Simulation summary

| Compound | Space group | Method | Remark | Energy of mixing from LuN and LaN in the Fm-3m structure [meV/atom] |
|---|---|---|---|---|
| La₃LuN₄ | #221 | LDA | doubtful: the cell and its end members may not have kept one structure | 133.9 |